Calculated properties

| crystal | symmetry | functional | result |
|---|---|---|---|
| rubidium lithium yttrium antimonide Rb2LiYSb2 | Ibam | r²SCAN + SOC | spin-orbit-induced spin splitting in the valence band 0.00 meV; k-linear spin-splitting coefficient of the valence band 0.00 eV Å; spin splitting of the conduction band 0.00 meV; spin-splitting coefficient α for conduction electrons 0.00 eV Å |
| Rb3Ge2Br5Cl2 | I4/mmm | r²SCAN + SOC | spin-orbit-induced spin splitting in the valence band 0.00 meV; k-linear spin-splitting coefficient of the valence band 0.00 eV Å; spin splitting of the conduction band 0.00 meV; spin-splitting coefficient α for conduction electrons 0.00 eV Å |
| Na2NiS2 | Cmc21 | r²SCAN + SOC | spin-orbit-induced spin splitting in the valence band 0.00 meV; spin splitting of the conduction band 1 meV |
| C16H18O2 | C2/c | r²SCAN + SOC | spin-orbit-induced spin splitting in the valence band 0.00 meV; k-linear spin-splitting coefficient of the valence band 0.00 eV Å; spin splitting of the conduction band 0.00 meV; spin-splitting coefficient α for conduction electrons 0.00 eV Å |
| CaAl2As2 | R-3m | r²SCAN + SOC | spin-orbit-induced spin splitting in the valence band 0.00 meV; k-linear spin-splitting coefficient of the valence band 0.00 eV Å; spin splitting of the conduction band 0.00 meV; spin-splitting coefficient α for conduction electrons 0.00 eV Å |
| cesium rubidium copper antimonide CsRb4CuSb2 | R-3m | r²SCAN + SOC | spin-orbit-induced spin splitting in the valence band 0.00 meV; k-linear spin-splitting coefficient of the valence band 0.00 eV Å; spin splitting of the conduction band 0.00 meV; spin-splitting coefficient α for conduction electrons 0.00 eV Å |
| Ca(N3)2·2H2O | P2_1/c | r²SCAN + SOC | spin-orbit-induced spin splitting in the valence band 0.00 meV; k-linear spin-splitting coefficient of the valence band 0.00 eV Å; spin splitting of the conduction band 0.00 meV; spin-splitting coefficient α for conduction electrons 0.00 eV Å |
| CsTlGeF6 | P312 | r²SCAN + SOC | spin-orbit-induced spin splitting in the valence band 7 meV; spin splitting of the conduction band 0.00 meV |
| C9H9F3N2O3S | P21 | r²SCAN + SOC | spin-orbit-induced spin splitting in the valence band 1 meV; spin splitting of the conduction band 0.00 meV |
| CaReO4I | C2/m | r²SCAN + SOC | spin-orbit-induced spin splitting in the valence band 0.00 meV; k-linear spin-splitting coefficient of the valence band 0.00 eV Å; spin splitting of the conduction band 0.00 meV; spin-splitting coefficient α for conduction electrons 0.00 eV Å |
| S (sulphur) | Cc | r²SCAN + SOC | spin-orbit-induced spin splitting in the valence band 0.00 meV; spin splitting of the conduction band 4 meV |
| Sr(SH)Br | P6_3mc | r²SCAN + SOC | spin-orbit-induced spin splitting in the valence band 0.00 meV; spin splitting of the conduction band 0.00 meV |